Computed values

- PrGaO3 (space group R-3c): DD-RSH-CAM (remark: 4f levels left out) theoretical band gap 6.7 eV
- Li2Sn2Se3 (space group C2/m): r2SCAN+rVV10 theoretical band gap 0.2 eV
- BaBiZnF7 (space group P21/c): DD-RSH-CAM with spin-orbit coupling theoretical band gap 8.2 eV
- SrTeO4 (space group Pbcn): DFT-HSE06 theoretical band gap 4.4 eV
- CeCs2O3 (space group Cmc2_1, orthorhombic): DFT-r2SCAN theoretical band gap 2.6 eV
- ordered MgSe0.5S0.5 (space group P-4m2, tetragonal): G0W0 with spin-orbit coupling theoretical band gap 4.8 eV
- NbTiYO6 (space group P2_1/c, monoclinic): DFT-HSE06 theoretical band gap 5.0 eV
- Cu3La3Sb4 (space group I-43d, cubic): DFT-HSE06 theoretical band gap 0.5 eV
- SnTi2PbO6 (space group Amm2, orthorhombic): DFT-HSE06 theoretical band gap 2.5 eV
- AlZn2CuSe4 (space group I-42m, tetragonal): TASK theoretical band gap 2.3 eV
- Ti4BaO9 (space group P4/n, tetragonal): DFT-HSE06 theoretical band gap 4.8 eV; vs experiment: Ti4BaO9 (Pmmn): band gap = 3.7 eV
- CuZr2Mg (space group P4mm, tetragonal): DFT-r2SCAN theoretical band gap 0.0 eV